r2SCAN predicts that Tl2SiF6 [Fm-3m, cubic] has an incompressibility of 26 GPa.

r2SCAN predicts that CaPdF4 [I4/mcm, tetragonal] has an incompressibility of 86 GPa.

r2SCAN gives Ti4NbC4 [I4/m] an incompressibility of 222 GPa.

r2SCAN predicts that GeB4O7 [Pmn21, orthorhombic] has an incompressibility of 139 GPa.